Task: estimate the DD-PBE0 on HSE06 geometries result for Y_Al-Mg_Al in alpha-Al2O3 (R-3c) (q = +2, S = 3/2, approximately C1 symmetry).
Answer: sum of Al atomic spin populations -0.06 electrons, sum of Mg atomic spin populations 0.00 electrons, sum of O atomic spin populations 3.05 electrons and sum of Y atomic spin populations 0.01 electrons